At the HISS level, the carbon–hydrogen complex (C_O–H_i) in HfZrO4 (hafnium zirconate) (Pc, #7) (on the O sublattice with 2 Hf and 1 Zr neighbours, average bond length 2.11 Å, total magnetization 1 μB for q = +2 and 0 μB for q = +1, in a metastable structure at q = +1) (remark: it has rearranged away from the named sites; one charge is never the lowest (negative U); such values missed their lab check) shows a vertical emission energy if radiative (electron capture at charge +2) of 2.36 eV and a vertical photoionization energy (electron release from charge +1) of 4.71 eV.
According to HSE06, the vacancy–vacancy complex (V_O–V_O) in m-hafnium(IV) oxide (at O sites with 3 Hf neighbors (average 2.08 Å) and 3 Hf neighbors (average 2.08 Å), spin moment 1 μB in the +3 charge state and 0 μB in the +2 charge state) (remark: the pair isn't bound at some charges; such energies were too low in their lab check) has a vertical emission energy if radiative (electron capture at charge +3) of 1.38 eV and a vertical photoionization energy (electron release from charge +2) of 3.28 eV.
According to DD-r2SCAN, vanadium (V, which isn't a vacancy) on Zn's site in wurtzite ZnO (P63mc) (net spin 1 μB at charge +2 and 2 μB at charge +1) (remark: such values missed their lab check) has a vertical emission energy if radiative (electron capture at charge +2) of 0.55 eV, a vertical photoionization energy (electron release from charge +1) of 2.93 eV, a vertical emission energy if radiative (hole capture at charge +1) of 0.42 eV and a vertical photoionization energy (hole release from charge +2) of 2.80 eV.
At the DD-r2SCAN level, carbon substituting for oxygen in corundum (aluminum(III) oxide) (N↑ − N↓ equivalent to 0 μB at q = +2 and 1 μB at q = +1) (remark: it has rearranged away from the named sites; a lower electronic state was found; one charge is never the lowest (negative U); such values missed their lab check) shows a vertical emission energy if radiative (electron capture at charge +2) of 1.63 eV, a vertical photoionization energy (electron release from charge +1) of 8.79 eV, a vertical emission energy if radiative (hole capture at charge +1) of 1.36 eV and a vertical photoionization energy (hole release from charge +2) of 8.52 eV.
According to HSE06, cobalt substituting for lanthanum in hexagonal lanthanum sesquioxide (overall spin moment 3 μB when the defect charge is -1, 2 μB when it is -2, metastable arrangement when it is -1) (remark: it has rearranged away from the named sites; the host also self-traps holes; such energies were too low in their lab check) has a vertical emission energy if radiative (hole capture at charge -2) of 2.46 eV and a vertical photoionization energy (hole release from charge -1) of 4.74 eV.
According to r²SCAN, copper substituting for yttrium in C-type yttrium sesquioxide (Y site surrounded by 6 O atoms averaging 2.28 Å away, m_tot(q = +1) = 1 μB, m_tot(q = 0) = 2 μB, q = 0 not in its ground-state configuration) (remark: a lower electronic state was found; such energies were too low in their lab check) has a vertical emission energy if radiative (electron capture at charge +1) of 2.95 eV.
At the r²SCAN level, C on O's site in bixbyite In2O3 (Ia-3) (net spin 1 μB at charge +5 and 0 μB at charge +4, in a metastable form at charge +4) (remark: it has rearranged away from the named sites; one charge is never the lowest (negative U); the same atoms are lower as another defect; an unsure charge correction; the host also self-traps holes; such energies were too low in their lab check) shows a vertical emission energy if radiative (hole capture at charge +4) of 0.06 eV.
According to HISS, Li on Ga's site next to Zn on Ga's site in wurtzite GaN (P63mc) (net spin 2 μB at charge -1 and 1 μB at charge -2) (remark: the pair isn't bound at some charges; such values missed their lab check) has a vertical emission energy if radiative (electron capture at charge -1) of 1.72 eV, a vertical photoionization energy (electron release from charge -2) of 3.41 eV, a vertical emission energy if radiative (hole capture at charge -2) of 0.65 eV and a vertical photoionization energy (hole release from charge -1) of 2.34 eV.